Simulation summary

With PBEsol, we obtain for TaTiFe4 (space group F-43m) (on the lattice of HfTiFe4) a D(E) averaged from about 0.2 eV below to about 0.2 eV above E_F of 1.233 states/eV per atom, a DOS spin polarization near E_F of -28.73 % and a maximum local spin moment of 1.663 μ_B.
Calculations on AuPd₂In₃ (space group P4/mmm, #123) with r²SCAN yield a D(E) averaged from about 0.2 eV below to about 0.2 eV above E_F of 0.307 states/eV per atom, a direction-averaged Drude plasma frequency of 7.130 eV, a ħω_p,ab of 7.398 eV, a Drude ħω_p (c-axis component) of 6.562 eV, a product of resistivity and electron mean free path, averaged over directions of 11.39 10⁻¹⁶ Ω m² and a ρ_0λ within the basal plane of 10.85 10⁻¹⁶ Ω m².
Calculations on IrAgCuGa (space group F-43m) (on the lattice of IrPdCuGa) with HSE06 yield a D(E) averaged from about 0.2 eV below to about 0.2 eV above E_F of 0.287 states/eV per atom and an average electron speed at the Fermi level of 9.398 10⁵ m/s.
Calculations on FeSi-type PtAl (uniaxially strained by +3.6% along [111]) with LDA yield a D(E) averaged from about 0.2 eV below to about 0.2 eV above E_F of 0.216 states/eV per atom.
Calculations on WMo₂Al (space group Ama2, #40) with PBEsol yield a D(E) averaged from about 0.2 eV below to about 0.2 eV above E_F of 0.441 states/eV per atom, a VRH shear modulus G of 136.9 GPa, an E_Hill of 347.0 GPa, a Poisson's ratio ν_H in the Hill approximation of 0.267, a longitudinal acoustic velocity (polycrystalline average) of 6.216 km/s and an aggregate shear-wave velocity V_S of 3.504 km/s.
With HISS, we obtain for MgSrCu₂ (space group P6₃/mmc, #194) a D(E) averaged from about 0.2 eV below to about 0.2 eV above E_F of 0.418 states/eV per atom.
Calculations on ordered W₁.₅Mo₀.₅Co (space group Fmm2, #42) with optB88-vdW yield a D(E) averaged from about 0.2 eV below to about 0.2 eV above E_F of 0.924 states/eV per atom.
With r²SCAN, we obtain for D022 VNi₃ (space group I4/mmm, #139) (under uniaxial strain of +1.6% in the [001] direction, other dimensions fixed) a D(E) averaged from about 0.2 eV below to about 0.2 eV above E_F of 0.645 states/eV per atom, an average electron speed at the Fermi level of 2.854 10⁵ m/s, an E_strain of 3.015 meV per atom and a uniaxial stress (tension positive) of 5.293 GPa.